Task: estimate the RPBE result for the Ti adatom on Al-terminated L10 TiAl(001) (unreconstructed surface, lowest-energy termination) (remark: not checked against measurements; its lowest form is Ti on Al's site plus Al adatom; uses lower magnetic states in which it wasn't relaxed).
Answer: ΔEf^eff vs. stoichiometric bulk at 300 °C 0.49 eV

Q: What does B2GP-PLYP-D3(BJ)//ωB97X-D3(BJ) give for the gas-phase dissociative ionization e⁻ + In(dmp) → In + dmp⁺ (rearranged) + 2 e⁻ (dmp: 3-dimethylaminopropyl) (remark: not checked against measurements)?
A: The thermochemical threshold at 0 K is 7.44 eV.

Task: estimate the scalar-relativistic PBE0 result for a pair of neutral Zn and Ta atoms in vacuum (collision treated classically, repulsive wall only, lowest state found, as a function of relative translational energy) (remark: not checked against measurements).
Answer: MTCS at 100 eV 4.34 Å², MTCS at 300 eV 2.78 Å², MTCS at 1000 eV 1.60 Å² and MTCS at 3000 eV 0.903 Å²

Q: What does transition-state theory on optB88-vdW//r²SCAN+rVV10 give for the reaction O-H* + MoCp2H2 → O-MoH(C5H5)2* + H2 (MoCp2H2 = bis(cyclopentadienyl)dihydridomolybdenum) on amorphous SiO2 surface with an OH density of 4.1 nm⁻² (1.45 nm² periodic slab, gas held at 10 Pa) (remark: r2SCAN+rVV10 missed its lab check on sticking probabilities; a higher saddle may lie on the way; one patch of a glass that a learned potential made; the reference surface relaxed to a lower form; the slab has a lower form; the surface rearranged as it relaxed)?
A: The common logarithm of the rate coefficient for the reverse process (per second) at 250 °C is -0.2 and the log10 γ (γ = reaction probability per collision) at 250 °C is -3.2.

Q: What does r²SCAN+rVV10 give for a surface Si atom (bonded to 4 Ni and Si, and to C of the adsorbate; 0.2 Å above the adsorbate-free surface's top heavy atom; one of 2 alike) beside reacted GaEt3 (split into C2H5Ga (on Ni) and 2 × C2H5 (on Si)) on clean (010)-oriented NiSi surface (Pnma convention, b shorter than a and c) (surface coverage 0.89 nm⁻²) (remark: the thin slab distorts; the surface is metastable, as it has a lower form; other products may be lower)?
A: The length of the shortest silicon–nickel bond is 2.27 angstrom, the longest Si–Ni bond length is 2.47 angstrom, the bonded Si–Si distance is 2.47 angstrom and the interatomic distance of the Si-C bond (substrate to adsorbate) is 1.91 angstrom.

Q: What does RPBE give for diffusion of the Sc self-interstitial in bulk Al3Sc (remark: the same calculation in r2SCAN missed its lab check; the defect's lowest form includes an antisite, and might come apart; a path might leave an antisite behind)?
A: The activation barrier for migration is 0.79 eV.

Task: estimate the DD-r²SCAN result for the Ga_i defect in GaN (gallium nitride) (lowest-energy configuration for each charge state) (remark: not checked against measurements).
Answer: (+1/+2) double donor level above the valence band 2.31 eV, rate of change with pressure of ET − EV for the (+2/+1) level 10 meV/GPa and pressure coefficient of the depth of the (+2/+1) charge transition level below the conduction band edge 27 meV/GPa

Task: estimate the RPBE + Boltzmann transport with electron-phonon scattering result for potarite (PdHg) (P4/mmm) (remark: the same calculation in r2SCAN missed its lab check).
Answer: ρph along the a axis at 295 K 6.69 μΩ·cm, ρc(295 K), phonon-limited 3.45 μΩ·cm, 295 K lattice-scattering resistivity ρph (harmonic mean over the three principal axes) 5.09 μΩ·cm and electron mean free path λ at 295 K, from the ρλ product and the phonon-limited resistivity 25.3 nm

Q: What does ωB97X-D3(BJ) give for gaseous InF2(OH)⁺ (doublet, cation of: difluoro(hydroxo)indium)?
A: The r(In-F) (center to ligand) is 1.864 angstrom, the In–O separation is 2.281 angstrom, the F-In-F bond angle is 165 ° and the ∠F–In–O is 97 °.

Task: estimate the transition-state theory on rev-vdW-DF2//r²SCAN+rVV10 result for the ligand transfer F* + AlCl(CH3)2 → Cl* + AlF(CH3)2, which hands Cl to a top Hf atom (originally bonded to 6 F) on (100)-oriented HfF4 surface (in-plane supercell area: 1.52 nm2) (remark: r2SCAN+rVV10 missed its lab check on barriers; a higher saddle may lie on the way; a lower path may exist; the products lie above the transition state).
Answer: log10(k/s⁻¹) from the adsorbed state at 150 °C 9.9, log10(k/s⁻¹) from the adsorbed state at 250 °C 10.4 and log10(k/s⁻¹) from the adsorbed state at 350 °C 10.7

Q: What does harmonic transition-state theory on r²SCAN+rVV10//rev-vdW-DF2 give for decomposition of adsorbed CH3C(CH)N to adsorbed CH3CN and adsorbed CH on the Mo(110) surface (remark: the same calculation in rev-vdW-DF2 missed its lab check on barriers)?
A: The log10 of the rate constant of the forward reaction in s⁻¹ at 200 °C is 7.7, the log10 of the rate constant of the forward reaction in s⁻¹ at 300 °C is 8.7, the log10 of the rate constant of the forward reaction in s⁻¹ at 400 °C is 9.4 and the log₁₀(k_−1/s⁻¹), reverse step, per site with θ = 1 for each reacting adsorbate, T = 300 °C is 0.4.

Task: estimate the RPBE ΔSCF on r²SCAN+rVV10 geometries result for a C atom (bonded to 3 H and C, and to Ti of the surface) of intact adsorbed C2H6 on bare C54-TiSi2(001) (coverage 0.64 per nm²) (remark: its lab check passed, but had no case like this; the thin slab distorts; the surface is metastable, as it has a lower form).
Answer: carbon 1s electron binding energy below the Fermi level after calibration against a single experimental peak 285.34 eV

Q: What does r²SCAN + one-dimensional multiphonon theory with HSE06 coupling give for the Os_Si defect in β-Si3N4 (P6_3/m) (spin state with total moment 1 μB for defect charge -1 and 0 μB for defect charge -2, metastable form of the defect at charge -1) (remark: one charge is never the lowest (negative U); the spin is unsure; from an extrapolated curve; other routes probably dominate; such values missed their lab check badly, and real capture can be far faster)?
A: The hole capture cross section by direct multiphonon emission at 300 K for the defect in charge state -2 is 2.8e-15 cm².

Task: estimate the HSE06 ΔSCF on r²SCAN+rVV10 geometries result for an N atom (in C2H6N; bonded to 2 C, and to Si of the surface) of the adsorbed product of the step SiMe3(NMe2) → SiMe3* + NMe2* on clean (100) surface of silicon with p(2×2) ordering of buckled dimers (surface coverage 0.85 nm⁻²) (remark: its lab check passed, but had no case like this; the product may have lower forms).
Answer: N 1s BE (vs. E_vac of the adsorbate-free surface, one-point calibration to experiment) 403.06 eV

Task: estimate the HSE06 on r²SCAN+rVV10 geometries result for a free-standing (100) film of 5 cation layers cut from body-centred tetragonal (P42/mnm) AlN (indexed on a 5.3 × 5.3 × 3.1 Å cell, bare) (remark: this method missed its lab check; the k-mesh can miss a band edge).
Answer: ionisation energy from the bulk band edge (mean of both faces) 6.68 eV

Q: What does detailed balance with unit sticking on rev-vdW-DF2 give for Rh(acac)3 adsorbed on Si-terminated MnP-type RhSi(011) (axes b < a < c) (acac: acetylacetonate) (remark: this method missed its lab check on binding energies)?
A: The log10 of the desorption rate constant in s⁻¹ at 200 °C is 3.3, the log10 of the desorption rate constant in s⁻¹ at 300 °C is 6.4 and the log10 of the desorption rate constant in s⁻¹ at 400 °C is 8.6.

Task: estimate the ωB97M-V/C-PCM//B3LYP-D4 result for the H3PO4-assisted attack of water on Si(OH)3-OAl(OH)2(H2O) (a cluster representing aluminum silicate) that breaks the Si–O bond in aqueous solution (with 3 extra explicit water molecules and 1 M etchant, via an associative route) (remark: this method missed its lab check; includes the metal's uptake of water; the metal may hold too few waters; forms with a further bridge, which can be much lower, were left out).
Answer: free energy of the Si–O bond-breaking transition state TS4 relative to the isolated reactants at 25 °C 67.1 kJ mol⁻¹ and G_rel of the product complex (25 °C, reference: infinitely separated reactants) 37.7 kJ mol⁻¹

Q: What does transition-state theory on r²SCAN+rVV10 (no better than guessing on published processes) give for the initial uptake of tetrakis(dimethylamido)hafnium after the inhibitor acetylacetone (enol) (100 Pa; a layer with a one-molecule gap in each cell wherever it stays) on bare W(110) as against amorphous HfO2 with 6.7 × 10¹⁴ OH/cm² (precursor pressure at the surface 10 Pa) (remark: this method missed its lab check on sticking probabilities; first steps on ideal surfaces, not a film's selectivity; one patch of a glass that a learned potential made; the limits are for a further step that takes 1 s or no time; this approach missed its lab check on selectivity; uptake on HfO2 is rough; uptake on W(110) is rough)?
A: The lower limit of log10 r_uptake(W(110)) − log10 r_uptake(HfO2) at 150 °C is 3.9, the lower limit of log10 r_uptake(W(110)) − log10 r_uptake(HfO2) at 250 °C is 3.1, the lower limit of log10 r_uptake(W(110)) − log10 r_uptake(HfO2) at 350 °C is 2.5, the upper limit of log10 of the uptake rate on W(110) over that on HfO2 at 150 °C is 14.6, the upper limit of log10 of the uptake rate on W(110) over that on HfO2 at 250 °C is 12.5 and the upper limit of log10 of the uptake rate on W(110) over that on HfO2 at 350 °C is 10.4.

Q: What does PBEsol give for Sr-doped m-HfO2 (P21/c, 6.25% cation substitution, charge-compensating vacancies at 3.12% of O sites, dopants sequentially filling neighboring cation planes normal to the polar-phase b axis) (supercell of Hf30Sr2O62, σij = 0 for all components) (remark: not checked against measurements)?
A: The ε∞ (mean) is 4.82.

Q: What does r²SCAN with semicore states give for a Ga atom (bonded to 4 O at 1.81 to 1.95 Å) (the higher in coupling of 2 such) in low-density amorphous InGaZnO4 (4.75 g/cm³) (pristine structure from quench run 4) (remark: such values missed their lab check; a learned potential made the glass)?
A: The ⁷¹Ga quadrupole coupling constant (C_Q) is 26.1 MHz.

Task: estimate the ωB97M-V//ωB97X-D3(BJ) result for gaseous ClF5 (name: chlorine pentafluoride).
Answer: F-centred 2p character of the orbital holding the additional electron in the structurally relaxed anion 81 %, Cl-centred 3p character of the orbital holding the additional electron in the structurally relaxed anion 16 % and RMS orbital radius of the additional electron in the relaxed negative ion 1.3 angstrom

Q: What does r²SCAN+rVV10//rev-vdW-DF2 give for the reaction AlH(CH3)2F* → AlH(CH3)2* + F* on Al-terminated Al3Ti(110) (remark: this method puts whole depositions too far uphill)?
A: The energy change of the surface reaction, each species adsorbed on its own is 0.25 eV.

Q: What does ωB97X-D3(BJ) give for gaseous Ru(CO)3(OH2)⁻ (doublet, in loosely held pieces, anion of: aquatricarbonylruthenium)?
A: The zero point energy (ZPE) is 1.290 eV.

Task: estimate the r²SCAN with a full core hole result for an O atom (neighbours Ga at 1.84 Å (which has 4 O), In at 2.15 Å (5 O), In at 2.18 Å (6 O)) in In-Ga-O in the amorphous phase (In:Ga at. ratio 1:1) (sample 3, generated by quenching, no defect introduced, smeared by 1 eV, energy axis anchored to the peak position measured for ZnO) (remark: not checked against measurements; a learned potential made the glass).
Answer: O K-edge σ_abs at peak 1 of 3 0.96 Mb, maximum cross-section σ_max of O K-edge absorption peak 2 of 3 0.77 Mb and O K-edge NEXAFS cross section at the 3rd of 3 maxima 0.78 Mb

Task: estimate the optB88-vdW//rev-vdW-DF2 result for the reaction Mo(N(CH3)2)2* + H* → Mo(N(CH3)2)* + HN(CH3)2* on Si-terminated hexagonal MoSi2(10-11) (remark: this method puts whole depositions too far uphill).
Answer: energy change of the surface reaction, each species adsorbed on its own 0.05 eV

Q: What does HSE06 on r²SCAN geometries give for an In atom (bonded to 6 O; 3.90 Å from the defect) at an O vacancy holding one H (charge -1; as H on metal; the missing O was bonded to 3 In and 1 Ga; nearest metals In at 1.8 Å, In at 2.4 Å, Ga at 2.6 Å, In at 3.5 Å and In at 3.6 Å) in amorphous In-Ga-Zn oxide (In:Ga:Zn = 2:1:1) (remark: such values missed their lab check, which had only other elements; a learned potential made the glass; it may ionize in a larger cell; metals trap two of the electrons, and in HSE06 such forms are almost never as stable as charge +1; includes a lasting rearrangement of the glass)?
A: The ¹¹⁵In nuclear quadrupole coupling constant (C_Q) is 242 MHz.

Q: What does rev-vdW-DF2//r²SCAN+rVV10 give for HNEt2 adsorbed on hydroxylated α-Al2O3(0001), with 15.3 bridging OH per nm² (coverage 0.73 × 10¹⁴ cm⁻², molecular state) (remark: not checked against measurements)?
A: The energy of adsorption, negative when adsorption is favorable is -0.66 eV.

Task: estimate the LDA result for yttrium and titanium co-doped monoclinic HfO2 (P21/c) on 6.25% and 3.12% of cation sites respectively, with 1.56% of O sites vacant for charge compensation (no applied stress, one SQS realization with cell contents Hf29Y2TiO63) (remark: not checked against measurements).
Answer: ε∞ (mean) 4.96

Task: estimate the r2SCAN result for W on Dy's site in Dy2O3 (Ia-3) (on the 8a site with 6 O neighbours at a mean 2.28 Å).
Answer: nearest-neighbour W–O distance, charge state +3 1.95 angstrom, W off-site displacement, q = +3 0.00 angstrom, nearest-neighbour W–O distance, charge state +1 2.08 angstrom, W off-site displacement, q = +1 0.00 angstrom, nearest-neighbour W–O distance, charge state -1 2.18 angstrom and W off-site displacement, q = -1 0.24 angstrom

Q: What does optB88-vdW//rev-vdW-DF2 give for the surface dissociation step Hf(NH)Br* + * → HfNBr* + H* on Hf/N-terminated HfN(100) (remark: the same calculation in rev-vdW-DF2 missed its lab check; the program warned about an electronic state; the barrier may be too low, as DFT didn't follow the whole path)?
A: The activation energy from the adsorbed reactant is 1.14 eV.

Task: estimate the r2SCAN result for Cl at the Ir(111)/TiN(111) coincidence interface with N-terminated TiN (one solute atom per 1.02 nm², with TiN strained 0.8% and 0.8% to fit a 16:13 surface-cell match at 13.9° rotation) (remark: this method missed its lab check; an idealized interface, with no sites tried inside the TiN).
Answer: Rice-Wang change in cleavage work per impurity atom (negative when embrittling), impurity left on the Ir side of the cleaved interface -2.51 eV and ΔW_sep per unit area, solute staying with the Ir slab on separation -0.39 J m-2

Task: estimate the r²SCAN-D4//PBE0-D3(BJ) result for the gas-phase reaction MoCp2Cl2 → MoCp2Cl + Cl (remark: not checked against measurements).
Answer: reaction enthalpy at 298 K 288.5 kJ mol⁻¹